Simulation summary

a thermal average over PBEsol's bands (fitted to HSE06's, with spin-orbit coupling) gives VCoSi [No. 216] (carriers: holes) a holes' conductivity mass on HSE06's bands of 1.378 mₑ. r2SCAN+U gives LiBaAlV2Si3O12 [No. 4] (temperature: 300) a share of the heat-carrying phonons' scattering that is by four-phonon collisions at 300 K by the Boltzmann equation in r2SCAN+U of 15.9 % and a free path beyond which half of the heat is carried at 300 K by the Boltzmann equation in r2SCAN+U of 3.8 nm. r2SCAN+U gives CoTaNb2O5 [Amm2] (remark: the magnetic order is undecided) a largest atomic moment of 2.41 μB, a magnetisation of 0.25 T, a size of the spin polarisation at Fermi level of 22 % and a lead of parallel spins over the best other order of 4 meV per magnetic atom. r2SCAN+rVV10 gives a BiInSe2(210) slab [No. 123] a surface energy of 0.30 J/m2. HSE06 with spin-orbit coupling where it matters, at 300 K gives Be3SiAs2Se2 [No. 115] a density-of-states mass of the electrons in HSE06 of 0.59 mₑ. r²SCAN gives Pt2HgCd [No. 139] a resistivity at 300 K of a square wire 8 nm wide in r2SCAN of 13.7 μΩ cm. r²SCAN predicts that Na2MoO4 [Fd-3m] has a shear modulus of 33 GPa and a Young's modulus of 85 GPa. r2SCAN+U+rVV10 gives O1-NiO2 a volume of 9.6 Å³/atom.